compound	space group	case	functional	result	measured
intermetallic Mg2Hf	P-3m1, trigonal	-	r2SCAN	formation energy 0.1 eV/atom	-
tungsten osmium carbide (W3OsC2)	P-6m2, hexagonal	(10-11) surface plane	r2SCAN	surface energy 3.6 J/m2	-
BaO (barium oxide)	P63/mmc, hexagonal	-	r2SCAN	formation energy -2.7 eV/atom	BaO (rock-salt, Fm-3m): formation enthalpy -133.4 kcal/mol (298 K)
Mn8 O33 Sb16	P1, triclinic	neutral oxygen vacancy defect (VO), at the O-rich extreme	r2SCAN+U	formation energy 0.9 eV	-
calcium tin telluride (CaSnTe2)	R-3m, rhombohedral	(10-17) surface plane	r2SCAN+rVV10	surface energy 0.4 J/m2	-
Al4 F30 In4 Mg1 Pb1	P-1, triclinic	-	r2SCAN+rVV10	bulk modulus 38 GPa	-
iridium indium silicide (Ir2InSi2)	I4/mmm, tetragonal	-	r2SCAN	density 11.27 g/cm³; cohesive energy 5.58 eV/atom; states at Fermi level 0.394 per eV per atom	-
barium magnesium germanide (BaMg5Ge3)	Cmcm, orthorhombic	-	r2SCAN	volume 24 Å³/atom	-
intermetallic ThCu4Al8	I4/mmm, tetragonal	-	r2SCAN	shear modulus 62 GPa; Young's modulus 158 GPa	-
NaBiO3	P-1	-	r2SCAN+rVV10	net magnetic moment 0.0 μB/atom	-
Li2CaAl2O2N2	P42/m	-	r2SCAN+U, at the ground state's structure	estimated depth of Ce³⁺'s 5d level below the conduction band 1.36 eV	-
AgMg26Se26At	Cm	-	HSEsol	volume 26 Å³/atom	-
Li4Cr5F30	P-1	-	r2SCAN+U+rVV10	shear modulus 19 GPa; Young's modulus 46 GPa	-
La6Rh5	P-31m	(0001) surface	r2SCAN	surface energy 0.9 J/m2	-
scandium vanadium carbide (Sc3V7C8)	R-3m, rhombohedral	(0001) surface plane	r2SCAN	surface energy 2.1 J/m2	-
LuZrCo2Si2	P21/m	-	r2SCAN	largest atomic moment 1.07 μB; magnetisation 0.00 T; size of the spin polarisation at Fermi level 2 %	-